{"formula": "SrZn₂P₂ (0001) with a Cu (110) overlayer", "xc": "r2SCAN+rVV10", "shortest distance across [Å]": 2.31, "interface dipole [eV]": 0.378}